DFT results

Within r2SCAN meta-GGA, Sr3AuIn3Ge2 in P-62m is found to have a DOS near EF (about ±0.2 eV) of 0.218 states/eV per atom.
The (100) surface of Pd7CuAs2 in I4/mmm (4.0 Å film) was studied in HSEsol (remark: doubtful), where its DOS near EF (about ±0.2 eV) equals 0.205 states/eV per atom.